Ga3SiCN3 [Pm] | r2SCAN meta-GGA | mean energy of the longitudinal polar phonons 95 meV
Ca5Bi3F [I4/mcm, tetragonal], evaluated at temperature T = 300 K | r2SCAN+rVV10 | third- to second-order force ratio F3/F2 in percent at classical thermal displacements 19 | four-phonon percentage of the total scattering rate of heat-carrying phonons 10 | Wigner coherence term as a percentage of total κL 15